At the HSE level, Ca2Pd3Ge (space group R-3m) (remark: not checked against measurements) shows a G/A (ballistic) across (0001) of 0.350 ×10¹⁵ S/m², a G/A (ballistic) across (101̄0) of 0.238 ×10¹⁵ S/m², a G/A (ballistic) across (112̄0) of 0.239 ×10¹⁵ S/m², a G/A (ballistic) across (101̄1) of 0.252 ×10¹⁵ S/m² and an average Sharvin conductance per unit area over all plane orientations of 0.284 ×10¹⁵ S/m².
At the r2SCAN with spin–orbit coupling level, A15 V3Ir (space group Pm-3n) (r2SCAN structure) shows a G/A (ballistic) across (001) of 0.516 ×10¹⁵ S/m², a G/A (ballistic) across (110) of 0.513 ×10¹⁵ S/m² and a G/A (ballistic) across (111) of 0.530 ×10¹⁵ S/m².
According to HSE, Lu₅Si₃ (space group No. 193) (r2SCAN structure) has a G/A (ballistic) across (0001) of 0.228 ×10¹⁵ S/m², a G/A (ballistic) across (101̄0) of 0.190 ×10¹⁵ S/m², a G/A (ballistic) across (112̄0) of 0.191 ×10¹⁵ S/m² and a G/A (ballistic) across (101̄1) of 0.219 ×10¹⁵ S/m².
According to LAK, zirconium diphosphide (ZrP₂) (space group No. 62) (r2SCAN structure, axes b < a < c) has a G/A (ballistic) across (001) of 0.0866 ×10¹⁵ S/m², a G/A (ballistic) across (100) of 0.174 ×10¹⁵ S/m², a G/A (ballistic) across (010) of 0.144 ×10¹⁵ S/m², a G/A (ballistic) across (110) of 0.157 ×10¹⁵ S/m², a G/A (ballistic) across (101) of 0.153 ×10¹⁵ S/m² and a G/A (ballistic) across (011) of 0.142 ×10¹⁵ S/m².
According to r²SCAN, Pt₂Al₃ (space group No. 164) (r2SCAN structure) has a G/A (ballistic) across (0001) of 0.320 ×10¹⁵ S/m², a G/A (ballistic) across (101̄0) of 0.483 ×10¹⁵ S/m², a G/A (ballistic) across (112̄0) of 0.485 ×10¹⁵ S/m² and a G/A (ballistic) across (101̄1) of 0.439 ×10¹⁵ S/m².
At the GGA-PBEsol level, SrCu₄As₂ (space group No. 166) (r2SCAN structure) shows a G/A (ballistic) across (0001) of 0.243 ×10¹⁵ S/m², a G/A (ballistic) across (101̄0) of 0.307 ×10¹⁵ S/m², a G/A (ballistic) across (112̄0) of 0.299 ×10¹⁵ S/m² and a G/A (ballistic) across (101̄1) of 0.312 ×10¹⁵ S/m².
According to r2SCAN with spin–orbit coupling, Ca3Au (space group Pnma) (r2SCAN structure, axes c < a < b) has a G/A (ballistic) across (111) of 0.281 ×10¹⁵ S/m².
At the r2SCAN with spin–orbit coupling level, NiAs-type IrSn (space group P63/mmc) (r2SCAN structure) shows a G/A (ballistic) across (0001) of 0.579 ×10¹⁵ S/m², a G/A (ballistic) across (101̄0) of 0.720 ×10¹⁵ S/m², a G/A (ballistic) across (112̄0) of 0.705 ×10¹⁵ S/m² and a G/A (ballistic) across (101̄1) of 0.672 ×10¹⁵ S/m².